Relaxed structures from a DFT study of interstitial O near the interface of Hf0.5Zr0.5O2/SiO2 on Si(001)

They can include metastable forms and reference structures, such as a clean host or a free molecule. Learned potentials proposed many of the starting structures, and made any amorphous part.

A periodic cell (H4Hf17O131Si122Zr16, charge -2), relaxed in r2SCAN:
290
Lattice="10.8885 0 0 0 10.8885 0 1.0861 -0.355 38.0228" pbc="T T T"
H 10.843 5.214 0.018
O 3.073 8.265 0
O 2.902 2.694 0.133
O 8.361 8.051 0.153
Si 4.093 3.803 0.289
Si 9.473 9.234 0.254
Si 2.064 7.036 0.379
Si 1.673 1.674 0.454
Si 7.244 6.922 0.479
Si 4.17 9.393 0.467
Si 7.436 1.614 0.56
Si 9.863 4.249 0.592
Si 0.275 8.13 1.541
Si 5.694 2.676 1.637
Si 2.886 0.03 1.68
Si 3.077 5.419 1.716
Si 5.69 8.153 1.747
Si 8.463 10.822 1.714
Si 0.194 2.751 1.869
Si 8.363 5.428 1.872
Si 4.288 1.385 3.03
Si 1.557 9.504 3.016
Si 9.78 1.28 3.122
Si 6.982 4.023 3.1
Si 1.64 4.117 3.115
Si 4.387 6.765 3.125
Si 9.818 6.833 3.066
Si 7.09 9.497 3.085
Si 5.671 -0.004 4.38
Si 8.387 2.671 4.422
Si 0.256 5.463 4.448
Si 2.952 8.155 4.39
Si 2.969 2.71 4.455
Si 5.709 5.41 4.505
Si 8.434 8.15 4.457
Si 0.265 10.843 4.472
Si 1.613 1.348 5.817
Si 7.022 1.335 5.783
Si 4.312 4.066 5.826
Si 9.763 4.058 5.778
Si 1.608 6.818 5.796
Si 7.09 6.78 5.832
Si 4.322 9.518 5.765
Si 9.774 9.509 5.825
Si 8.392 -0.013 7.143
Si 5.69 8.157 7.144
Si 2.977 -0.012 7.165
Si 0.225 2.704 7.159
Si 5.682 2.701 7.154
Si 2.954 5.449 7.15
Si 8.425 5.399 7.187
Si 0.242 8.144 7.171
Si 9.734 1.349 8.51
Si 4.342 1.356 8.53
Si 7.038 4.044 8.526
Si 1.592 4.093 8.502
Si 4.324 6.791 8.513
Si 9.775 6.784 8.541
Si 1.603 9.504 8.517
Si 7.055 9.52 8.514
Si 11.084 -0.042 9.846
Si 2.982 2.76 9.85
Si 5.719 0.003 9.881
Si 8.371 2.68 9.89
Si 5.679 5.42 9.875
Si 11.124 5.42 9.896
Si 2.978 8.158 9.879
Si 8.397 8.153 9.889
Si 1.587 1.36 11.095
Si 9.71 4.064 11.22
Si 1.608 6.8 11.237
Si 7.017 6.794 11.239
Si 4.376 9.521 11.216
Si 7.048 1.334 11.317
Si 4.344 4.083 11.29
Si 9.731 9.515 11.285
Si 2.989 0.065 12.429
Si 11.085 2.636 12.459
Si 8.362 5.437 12.598
Si 2.991 5.496 12.622
Si 5.703 8.168 12.641
Si 11.134 8.155 12.601
Si 8.356 -0.064 12.72
Si 5.697 2.711 12.684
Si 1.556 4.024 13.733
Si 1.686 9.591 13.78
Si 9.752 6.796 13.95
Si 4.3 1.296 13.955
Si 9.803 1.309 13.957
Si 7.031 4.105 14.059
Si 4.274 6.916 14.058
Si 7.024 9.461 14.169
Si 2.649 2.502 15.089
Si 10.961 5.167 15.089
Si 0.577 0.174 15.196
Si 8.748 2.955 15.221
Si 5.864 5.765 15.323
Si 3.302 8.767 15.254
Si 5.121 10.384 15.26
Si 8.258 7.831 15.468
O 1.588 1.382 15.637
O 9.872 4.068 15.708
O 7.084 6.746 15.802
H 0.87 5.801 16.164
O 3.084 3.311 16.431
O 8.201 2.188 16.562
O 11.23 10.255 16.61
H 5.401 -0.074 16.661
O 5.079 5.437 16.717
O 2.527 8.667 16.733
O 8.942 8.123 16.942
Si 1.318 9.374 17.583
O 6.501 3.628 17.859
Si 7.861 2.765 18.038
Si 2.603 3.383 17.974
O 10.039 5.934 17.967
O 1.078 3.986 18.07
Si 5.309 4.691 18.123
Si 9.805 7.526 18.191
O 11.253 8.247 18.246
O 9.235 3.504 18.531
O 2.679 1.91 18.608
O 3.836 4.222 18.648
Si 10.519 4.526 18.639
O 1.988 10.272 18.752
O 7.39 1.6 19.026
O 5.93 5.636 19.277
Si 2.078 0.78 19.585
O 9.008 7.776 19.606
O 11.456 1.287 19.925
O 6.617 10.157 20.006
O 10.768 4.814 20.199
Si 7.501 0.618 20.296
O 9.102 0.32 20.412
Si 6.378 5.292 20.799
O 2.939 0.634 20.935
Si 10.356 1.078 21.067
O 7.833 4.652 21.057
Si 9.223 8.075 21.194
O 5.292 4.246 21.437
Hf 5.985 8.899 21.367
O 6.368 6.776 21.47
O 10.421 9.03 21.492
O 7.083 1.261 21.702
O 3.263 5.83 21.656
Zr 9.739 4.534 21.812
O 10.007 2.476 21.88
O 4.121 8.316 21.851
O 7.89 8.671 22.019
O 9.369 6.682 22.069
O 2.879 3.206 22.189
Si 3.902 4.444 22.208
O 1.543 7.743 22.161
O 10.957 0.333 22.375
Si 3.018 7.255 22.37
O 5.338 10.393 22.612
Hf 3.206 1.123 22.852
O 11.316 4.834 23.142
Zr 0.68 9.294 23.123
Zr 7.605 6.733 23.322
O 2.567 10.038 23.333
Hf 6.546 0.934 23.605
O 4.919 2.064 23.63
O 1.589 1.86 23.732
O 6.461 5.124 23.776
O 3.832 4.705 23.852
O 8.863 4.932 23.91
Hf 10.426 1.602 23.986
O 8.398 2.032 24.026
O 3.344 7.283 24.045
O 5.874 7.72 24.004
Hf 1.874 3.865 24.191
Zr 4.419 9.288 24.174
Zr 10.437 6.075 24.738
O 11.478 7.887 24.679
O 10.626 -0.204 24.782
O 8.736 7.525 24.791
O 6.26 10.199 24.91
Zr 7.502 3.691 24.989
Hf 5.038 6.024 24.974
O 3.748 0.411 25.131
O 11.007 3.128 25.274
O 1.404 5.528 25.464
O 6.567 1.733 25.616
O 2.715 3.065 25.921
O 5.603 4.131 25.863
Zr 4.588 2.312 26.025
Hf 2.14 7.363 26.024
O 3.713 8.788 26.071
O 6.7 6.329 26.293
O 3.763 6.081 26.528
O 9.796 6.048 26.6
O 8.617 9.775 26.562
Zr 6.798 -0.234 26.818
Hf 8.3 7.617 26.81
Hf 10.507 10.479 26.833
O 1.465 0.816 26.895
O 8.009 3.793 26.884
O 1.256 9.15 26.903
Zr 3.014 10.489 26.956
O 9.936 1.512 27.082
Hf 0.929 2.753 27.186
O 4.778 0.733 27.445
O 6.511 8.792 27.62
Zr 6.487 4.904 27.855
O 4.973 3.346 28.122
O 1.855 6.896 28.068
O 9.936 7.969 28.088
O 7.345 1.118 28.239
O 10.417 3.965 28.167
Hf 8.879 2.569 28.437
O 2.289 3.764 28.368
Zr 3.273 5.526 28.529
O 8.004 6.194 28.5
Hf 9.951 5.897 28.79
O 5.19 6.316 28.872
O 2.77 9.704 28.935
O 10.596 10.378 28.916
Zr 11.687 8.568 29.048
Zr 5.663 1.809 29.3
O 0.913 1.89 29.383
O 7.253 3.493 29.401
Hf 5.764 8.263 29.44
O 5.452 10.435 29.766
O 3.727 1.478 29.924
O 11.09 6.973 30.16
O 9.259 1.911 30.289
Hf 2.345 2.943 30.279
O 2.965 5.056 30.437
O 7.345 8.084 30.452
O 9.543 4.811 30.561
Hf 3.626 10.349 30.577
Zr 10.86 0.534 30.663
O 4.378 8.408 30.907
O 11.759 9.39 30.969
O 5.735 2.624 31.275
Zr 7.914 3.298 31.512
O 0.96 3.717 31.613
O 1.956 0.88 31.677
Si 10.445 4.527 31.892
O 7.001 5.033 32.048
Si 7.68 8.38 32.008
O 3.384 3.334 32.219
Hf 11.14 7.865 32.208
O 9.813 0.124 32.327
O 2.357 7.194 32.313
O 9.154 7.861 32.275
O 7.422 9.939 32.288
Zr 2.381 5.156 32.543
O 7.635 1.649 32.604
Si 4.785 2.629 32.595
O 11.145 5.806 32.627
O 3.234 9.835 32.707
O 9.465 3.644 32.776
Si 8.322 0.246 32.944
O 4.288 1.11 32.944
O 6.484 7.617 32.884
Hf 4.046 7.916 32.997
Si 2.775 0.471 33.051
O 4.723 5.955 33.075
Si 6.372 5.949 33.178
O 5.426 3.335 33.919
O 11.204 8.678 34.015
O 1.994 0.715 34.408
O 2.411 5.244 34.497
O 8.185 0.008 34.555
O 7.228 5.786 34.562
O 3.396 7.676 34.863
O 8.859 2.374 35.311
O 11.628 2.809 35.274
O 9.675 4.817 35.339
O 9.294 7.385 35.307
O 3.543 2.488 35.435
Si 5.156 2.788 35.453
Si 8.533 5.968 35.535
Si 2.471 6.498 35.522
Si 10.761 8.109 35.452
Si 7.824 1.162 35.63
O 6.228 1.564 35.571
Si 2.043 1.854 35.578
Si 10.108 3.304 35.738
O 11.855 6.99 35.87
O 5.486 3.786 36.705
O 10.794 9.215 36.674
O 1.989 1.113 37.022
O 2.996 5.945 36.953
O 8.095 0.609 37.111
O 7.921 5.919 37.051
O 10.188 3.204 37.341
H 5.878 9.61 37.266

A periodic cell (H4Hf17O131Si122Zr16, charge -2), relaxed in r2SCAN:
290
Lattice="10.8885 0 0 0 10.8885 0 1.0861 -0.355 38.0228" pbc="T T T"
O 2.862 2.73 0.126
O 8.325 8.105 0.188
Si 4.038 3.857 0.291
Si 9.47 9.261 0.271
Si 1.607 1.725 0.418
Si 2.029 7.061 0.385
Si 4.139 9.375 0.439
Si 7.211 6.963 0.509
Si 7.507 1.788 0.581
Si 9.184 3.559 0.613
Si 0.257 8.146 1.547
Si 2.838 0.043 1.613
Si 8.488 0.008 1.72
Si 5.676 2.781 1.661
Si 3.038 5.462 1.729
Si 8.317 5.373 1.802
Si 5.647 8.171 1.775
Si 0.112 2.748 1.855
Si 4.275 1.372 2.984
Si 9.798 6.786 3.002
Si 1.541 9.529 3.008
Si 1.568 4.15 3.077
Si 7.047 9.559 3.066
Si 9.791 1.284 3.202
Si 6.933 4.098 3.17
Si 4.35 6.788 3.155
Si 5.638 0.021 4.386
Si 2.937 2.733 4.379
Si 8.355 2.697 4.435
Si 0.223 5.482 4.444
Si 2.918 8.184 4.388
Si 8.422 8.156 4.376
Si 5.653 5.455 4.549
Si 0.267 10.827 4.498
Si 1.617 1.366 5.793
Si 6.992 1.357 5.786
Si 4.259 4.068 5.814
Si 9.738 4.081 5.776
Si 1.578 6.839 5.787
Si 7.071 6.83 5.812
Si 4.292 9.536 5.767
Si 9.749 9.486 5.805
Si 8.372 -0.012 7.106
Si 0.221 2.722 7.124
Si 5.647 2.718 7.136
Si 2.919 5.464 7.13
Si 5.67 8.185 7.131
Si 2.961 0.011 7.156
Si 8.403 5.44 7.159
Si 0.218 8.149 7.164
Si 4.323 1.371 8.525
Si 9.724 1.355 8.471
Si 1.568 4.109 8.489
Si 7.008 4.074 8.496
Si 4.302 6.804 8.488
Si 9.752 6.798 8.537
Si 1.582 9.52 8.5
Si 7.037 9.54 8.5
Si 11.064 -0.027 9.815
Si 8.358 2.7 9.839
Si 2.961 2.778 9.823
Si 5.656 5.439 9.848
Si 2.963 8.173 9.846
Si 5.703 0.015 9.86
Si 11.105 5.434 9.877
Si 8.376 8.17 9.865
Si 1.569 1.373 11.063
Si 9.691 4.074 11.19
Si 1.595 6.814 11.209
Si 6.998 6.808 11.212
Si 4.365 9.525 11.193
Si 7.038 1.353 11.277
Si 4.325 4.098 11.262
Si 9.713 9.532 11.256
Si 2.974 0.078 12.383
Si 11.069 2.645 12.418
Si 5.686 2.724 12.64
Si 2.975 5.508 12.591
Si 8.346 5.452 12.557
Si 5.689 8.171 12.616
Si 11.117 8.169 12.563
Si 8.341 -0.045 12.682
Si 1.538 4.033 13.697
Si 1.676 9.603 13.737
Si 4.284 1.308 13.912
Si 9.793 1.319 13.921
Si 9.738 6.808 13.915
Si 7.019 4.117 14.019
Si 4.26 6.916 14.038
Si 7.012 9.472 14.139
Si 2.634 2.512 15.05
Si 10.944 5.176 15.052
Si 0.568 0.181 15.156
Si 8.735 2.967 15.177
Si 3.288 8.773 15.209
Si 5.101 10.395 15.216
Si 5.857 5.763 15.301
Si 8.25 7.839 15.443
O 1.578 1.388 15.606
O 9.853 4.08 15.677
O 7.069 6.759 15.767
H 0.847 5.806 16.133
O 3.072 3.316 16.399
O 8.182 2.199 16.516
H 5.378 -0.058 16.617
O 11.216 10.256 16.57
O 5.117 5.413 16.718
O 2.505 8.656 16.687
O 8.924 8.1 16.933
Si 1.301 9.367 17.536
Si 2.6 3.373 17.944
O 6.491 3.575 17.903
Si 7.868 2.729 18.011
O 10.042 5.918 17.972
O 1.077 3.975 18.062
Si 5.315 4.662 18.123
Si 9.797 7.51 18.178
O 11.237 8.249 18.22
O 9.237 3.478 18.505
O 2.68 1.895 18.571
O 3.83 4.207 18.629
Si 10.514 4.503 18.629
O 1.981 10.258 18.708
O 7.45 1.521 18.974
O 5.924 5.593 19.302
Si 2.085 0.76 19.542
O 9.011 7.742 19.609
O 0.582 1.268 19.912
O 6.658 10.092 19.973
O 10.749 4.767 20.2
Si 7.537 0.556 20.256
O 9.136 0.258 20.413
Si 6.384 5.219 20.814
O 2.954 0.602 20.889
Si 10.384 1.033 21.06
O 7.838 4.576 21.066
Si 9.216 8.014 21.203
Hf 6.002 8.822 21.318
O 5.307 4.172 21.464
O 6.375 6.69 21.516
O 10.414 8.963 21.523
O 7.108 1.218 21.654
O 3.284 5.76 21.715
Zr 9.741 4.487 21.821
O 10.031 2.425 21.884
O 4.146 8.246 21.895
O 7.882 8.608 22.025
O 9.351 6.621 22.08
O 2.874 3.155 22.196
Si 3.921 4.368 22.242
O 1.556 7.672 22.183
O 11 0.285 22.363
Si 3.032 7.191 22.409
O 5.438 10.278 22.582
Hf 3.175 1.058 22.815
Zr 0.689 9.231 23.129
O 11.314 4.808 23.159
O 2.574 9.979 23.279
Zr 7.598 6.662 23.359
Hf 6.612 0.863 23.553
O 4.948 1.964 23.558
O 1.593 1.825 23.752
O 3.867 4.588 23.904
O 6.467 5.034 23.856
Hf 10.439 1.56 23.971
O 8.425 1.991 24.015
O 8.866 4.89 23.952
O 3.352 7.211 24.079
O 5.888 7.632 24.072
Hf 1.86 3.833 24.206
Zr 4.436 9.229 24.161
O 11.48 7.848 24.707
Zr 10.441 6.032 24.775
O 8.739 7.483 24.824
O 10.633 10.649 24.787
O 6.262 10.167 24.912
O 3.731 0.342 25.046
Hf 5.048 5.955 25.035
Zr 7.507 3.625 25.06
O 10.989 3.1 25.284
O 1.405 5.494 25.49
O 6.589 1.7 25.56
Zr 4.519 2.22 25.732
O 2.676 3.05 25.959
O 5.593 4.064 26.005
Hf 2.152 7.341 26.065
O 3.723 8.77 26.079
O 6.711 6.313 26.359
O 3.767 6.066 26.564
O 8.623 9.771 26.581
O 9.799 6.019 26.657
Zr 6.787 -0.228 26.808
Hf 8.307 7.618 26.832
Hf 10.526 10.459 26.833
O 1.455 0.81 26.922
O 1.264 9.14 26.92
Zr 3.044 10.508 26.941
O 8.009 3.771 26.958
O 9.937 1.494 27.101
Hf 0.925 2.746 27.19
O 4.771 0.875 27.39
O 6.534 8.802 27.631
Zr 6.495 4.942 27.938
O 1.872 6.88 28.096
O 9.96 7.947 28.102
O 7.313 1.151 28.236
O 10.394 3.948 28.262
Hf 8.883 2.527 28.448
O 2.231 3.782 28.392
O 4.877 3.733 28.554
Zr 3.368 5.484 28.558
O 8.03 6.196 28.602
Hf 9.96 5.886 28.813
O 5.213 6.438 28.917
O 2.77 9.711 28.943
O 10.607 10.356 28.934
Zr 11.716 8.534 29.046
Zr 5.605 1.892 29.219
O 0.9 1.889 29.435
O 7.293 3.486 29.457
Hf 5.783 8.35 29.462
O 5.416 10.479 29.719
O 3.721 1.507 29.926
O 11.063 6.954 30.205
Hf 2.354 2.974 30.269
O 9.245 1.894 30.35
O 2.879 5.125 30.453
O 7.388 8.214 30.465
Hf 3.607 10.37 30.578
Zr 10.885 0.508 30.661
O 9.544 4.683 30.817
O 4.418 8.485 30.977
O 0.911 9.38 30.978
O 5.842 2.525 31.314
Zr 7.907 3.264 31.471
O 1.981 0.88 31.675
O 1.045 3.688 31.73
Si 10.575 4.513 32.038
Si 7.714 8.433 32.029
O 3.502 3.384 32.137
O 7.077 4.98 32.153
Hf 11.168 7.879 32.222
O 2.395 7.235 32.345
O 9.177 7.88 32.299
O 9.884 0.139 32.39
O 7.468 9.986 32.389
Si 4.838 2.62 32.592
Zr 2.513 5.195 32.551
O 7.796 1.737 32.737
O 11.223 5.827 32.707
O 3.223 9.86 32.775
O 6.512 7.629 32.865
Si 8.405 0.276 33.017
O 4.281 1.139 32.989
O 4.738 5.977 33.045
Hf 4.062 7.98 33.042
Si 2.768 0.499 33.068
O 9.77 3.609 33.163
Si 6.385 5.975 33.188
O 5.433 3.356 33.924
O 11.2 8.729 34.02
O 1.936 0.802 34.386
O 2.438 5.229 34.518
O 8.257 0.088 34.64
O 7.196 5.849 34.598
Si 10 3.46 34.819
O 3.404 7.651 34.897
O 11.524 2.904 35.155
O 9.259 7.482 35.331
O 8.82 2.519 35.371
O 3.49 2.569 35.408
O 9.645 4.931 35.374
Si 1.968 1.968 35.525
Si 5.114 2.837 35.455
Si 2.446 6.488 35.537
Si 10.755 8.155 35.453
Si 7.813 1.274 35.643
O 6.21 1.618 35.589
Si 8.489 6.076 35.571
O 11.821 6.996 35.827
O 5.44 3.833 36.704
O 10.806 9.239 36.693
O 1.88 1.272 36.984
O 2.888 5.922 36.995
O 7.871 6 37.068
O 5.941 9.591 37.099
O 8.104 0.771 37.152
H 6.699 10.179 37.217
H 10.749 3.627 37.303
O 4.143 7.904 37.968

A periodic cell (H4Hf17O131Si122Zr16, charge +1, net moment 1 μB), relaxed in r2SCAN:
290
Lattice="10.8885 0 0 0 10.8885 0 1.0861 -0.355 38.0228" pbc="T T T"
O 8.53 2.818 0.013
O 2.887 2.743 0.151
O 8.34 8.133 0.21
Si 9.494 9.274 0.233
Si 4.063 3.871 0.252
Si 1.63 1.746 0.425
Si 7.431 1.68 0.447
Si 2.045 7.059 0.368
Si 4.142 9.411 0.404
Si 7.221 7 0.51
Si 9.58 3.964 0.567
Si 0.286 8.177 1.541
Si 2.877 0.076 1.621
Si 5.714 2.795 1.619
Si 8.521 0.032 1.683
Si 3.088 5.486 1.721
Si 8.38 5.48 1.846
Si 5.67 8.239 1.757
Si 0.22 2.829 1.906
Si 4.323 1.411 2.971
Si 9.844 6.869 3.038
Si 1.572 9.562 2.993
Si 7.086 9.607 3.047
Si 9.805 1.353 3.148
Si 6.993 4.112 3.115
Si 1.662 4.2 3.115
Si 4.388 6.836 3.126
Si 5.681 0.063 4.39
Si 8.392 2.738 4.445
Si 3.008 2.767 4.413
Si 2.952 8.22 4.397
Si 8.453 8.222 4.405
Si 0.287 0 4.469
Si 0.272 5.527 4.461
Si 5.71 5.487 4.512
Si 1.646 1.402 5.784
Si 7.028 1.396 5.791
Si 4.327 4.119 5.815
Si 9.78 4.123 5.777
Si 1.619 6.881 5.802
Si 7.103 6.861 5.802
Si 4.331 9.574 5.762
Si 9.788 9.557 5.807
Si 8.407 0.036 7.138
Si 0.258 2.757 7.144
Si 5.703 8.215 7.146
Si 2.99 0.045 7.168
Si 5.692 2.761 7.165
Si 2.966 5.502 7.152
Si 8.437 5.479 7.175
Si 0.25 8.201 7.18
Si 4.352 1.408 8.532
Si 9.761 1.396 8.496
Si 1.608 4.143 8.5
Si 7.05 4.114 8.519
Si 4.341 6.84 8.51
Si 9.785 6.842 8.545
Si 1.615 9.56 8.517
Si 7.069 9.572 8.513
Si 5.73 0.049 9.885
Si 11.096 0.007 9.855
Si 8.391 2.736 9.883
Si 2.993 2.809 9.859
Si 5.691 5.473 9.888
Si 11.139 5.471 9.899
Si 2.991 8.207 9.882
Si 8.405 8.202 9.899
Si 1.601 1.406 11.098
Si 9.726 4.115 11.219
Si 1.622 6.845 11.236
Si 7.029 6.842 11.248
Si 4.393 9.56 11.218
Si 7.062 1.382 11.306
Si 4.355 4.128 11.294
Si 9.742 9.561 11.288
Si 3.003 0.108 12.434
Si 11.097 2.68 12.468
Si 2.997 5.536 12.632
Si 8.376 5.483 12.612
Si 11.142 8.192 12.607
Si 8.36 -0.018 12.724
Si 5.712 2.75 12.688
Si 5.715 8.206 12.662
Si 1.563 4.066 13.742
Si 1.702 9.624 13.768
Si 4.314 1.332 13.963
Si 9.815 1.344 13.953
Si 9.767 6.836 13.966
Si 7.045 4.14 14.06
Si 4.282 6.943 14.07
Si 7.031 9.505 14.186
Si 2.651 2.536 15.103
Si 10.972 5.203 15.117
Si 0.585 0.194 15.197
Si 8.756 2.98 15.234
Si 3.304 8.792 15.259
Si 5.125 10.424 15.281
Si 5.869 5.783 15.351
Si 8.268 7.866 15.497
O 1.594 1.403 15.625
O 9.878 4.097 15.702
O 7.084 6.783 15.783
H 0.879 5.831 16.193
O 3.073 3.343 16.44
O 8.198 2.199 16.55
O 11.223 10.251 16.584
H 5.409 -0.029 16.678
O 5.114 5.437 16.746
O 2.505 8.653 16.709
O 8.932 8.126 16.974
Si 1.302 9.366 17.572
O 6.483 3.58 17.883
Si 7.859 2.739 18.047
Si 2.593 3.395 17.991
O 10.037 5.929 17.984
O 1.068 3.992 18.083
Si 5.316 4.668 18.152
Si 9.797 7.516 18.224
O 11.239 8.252 18.25
O 9.226 3.496 18.526
O 2.67 1.911 18.597
O 3.83 4.226 18.661
Si 10.506 4.518 18.663
O 1.992 10.271 18.713
O 7.427 1.539 19.009
O 5.944 5.591 19.319
Si 2.073 0.768 19.561
O 9.001 7.743 19.64
O 11.451 1.259 19.917
O 6.636 10.099 20
O 10.744 4.785 20.227
Si 7.514 0.563 20.288
O 9.112 0.264 20.443
Si 6.377 5.218 20.841
O 2.942 0.591 20.901
Si 10.374 1.028 21.077
O 7.829 4.573 21.095
Si 9.199 8.015 21.237
Hf 5.988 8.825 21.344
O 5.29 4.169 21.47
O 6.361 6.694 21.533
O 10.395 8.969 21.549
O 7.073 1.221 21.686
O 3.263 5.755 21.706
Zr 9.73 4.481 21.845
O 10.022 2.42 21.903
O 4.138 8.239 21.936
O 9.337 6.62 22.107
O 7.863 8.612 22.054
O 2.859 3.14 22.199
Si 3.897 4.362 22.237
O 1.543 7.672 22.191
O 11.009 0.283 22.372
Si 3.014 7.177 22.419
O 5.387 10.291 22.613
Hf 3.152 1.044 22.82
Zr 0.678 9.22 23.148
O 11.307 4.799 23.18
O 2.565 9.97 23.312
Zr 7.586 6.652 23.378
Hf 6.577 0.858 23.581
O 4.894 1.95 23.623
O 1.588 1.813 23.77
O 3.841 4.589 23.896
O 6.461 5.021 23.859
Hf 10.426 1.543 23.983
O 8.406 1.971 24.037
O 8.86 4.872 23.963
O 3.334 7.191 24.093
O 5.87 7.618 24.1
Hf 1.848 3.821 24.218
Zr 4.423 9.198 24.172
O 11.472 7.821 24.722
Zr 10.428 6.012 24.796
O 10.615 10.628 24.795
O 8.726 7.456 24.852
O 6.244 10.148 24.925
Hf 5.029 5.927 25.032
O 3.706 0.322 25.114
Zr 7.512 3.614 25.069
O 10.979 3.074 25.301
O 1.391 5.461 25.518
O 6.575 1.673 25.591
Zr 4.532 2.206 25.799
O 2.689 3.007 25.959
O 5.582 4.024 25.972
Hf 2.142 7.305 26.071
O 3.698 8.752 26.091
O 6.698 6.262 26.37
O 3.761 6.028 26.572
O 8.616 9.727 26.596
O 9.778 5.973 26.675
Hf 10.517 10.428 26.842
Zr 6.815 10.618 26.814
O 1.444 0.773 26.926
Hf 8.291 7.564 26.855
O 1.25 9.104 26.935
O 7.983 3.727 26.978
Zr 3.01 10.459 26.973
O 9.915 1.456 27.114
Hf 0.9 2.709 27.203
O 4.701 0.857 27.412
O 6.5 8.773 27.631
Zr 6.475 4.901 27.945
O 1.868 6.846 28.109
O 9.936 7.891 28.13
O 7.267 1.109 28.254
O 10.371 3.898 28.282
O 2.214 3.726 28.402
Hf 8.857 2.481 28.469
O 4.877 3.614 28.474
Zr 3.326 5.438 28.559
O 8.005 6.139 28.616
Hf 9.934 5.833 28.839
O 5.18 6.37 28.926
O 10.585 10.31 28.938
O 2.754 9.675 28.957
Zr 11.69 8.488 29.06
Zr 5.58 1.848 29.271
O 0.869 1.838 29.447
O 7.265 3.442 29.481
Hf 5.735 8.297 29.457
O 5.38 10.44 29.729
O 3.694 1.47 29.97
O 11.052 6.897 30.219
Hf 2.309 2.923 30.293
O 9.217 1.847 30.365
O 2.87 5.061 30.46
O 7.335 8.109 30.452
Hf 3.579 10.333 30.602
Zr 10.848 0.457 30.677
O 9.511 4.64 30.844
O 4.388 8.442 30.985
O 11.772 9.334 30.985
O 5.797 2.496 31.329
Zr 7.878 3.225 31.491
O 1.935 0.838 31.705
O 1.007 3.652 31.753
Si 7.672 8.372 32.007
Si 10.536 4.471 32.073
O 3.449 3.333 32.164
O 7.055 4.933 32.19
Hf 11.13 7.827 32.217
O 2.365 7.185 32.348
O 9.14 7.842 32.294
O 7.416 9.936 32.303
O 9.837 0.077 32.4
Si 4.79 2.575 32.604
Zr 2.475 5.151 32.561
O 7.746 1.677 32.724
O 11.184 5.785 32.743
O 3.189 9.816 32.793
O 6.482 7.585 32.88
Si 8.339 0.206 32.983
O 4.241 1.096 33.016
Hf 4.034 7.932 33.031
Si 2.727 0.452 33.093
O 4.707 5.932 33.063
O 9.726 3.563 33.193
Si 6.353 5.933 33.211
O 5.393 3.315 33.93
O 11.189 8.665 34.02
O 1.907 0.755 34.423
O 2.412 5.186 34.536
O 8.121 -0.032 34.596
O 7.155 5.816 34.634
Si 9.906 3.355 34.846
O 3.393 7.62 34.909
O 11.431 2.819 35.234
O 8.712 2.389 35.316
O 3.427 2.559 35.44
Si 5.056 2.794 35.446
O 9.265 7.395 35.354
Si 10.751 8.094 35.447
Si 1.913 1.929 35.549
O 9.553 4.805 35.468
Si 2.44 6.453 35.536
Si 7.697 1.151 35.605
O 6.098 1.535 35.597
Si 8.456 6.012 35.593
O 11.821 6.958 35.875
O 5.437 3.814 36.673
O 10.808 9.22 36.663
O 1.87 1.253 37.033
O 2.911 5.901 37.002
O 7.973 0.623 37.112
O 7.843 6.006 37.109
H 5.864 9.612 37.208
H 11.356 4.256 37.452
O 4.146 7.913 37.983
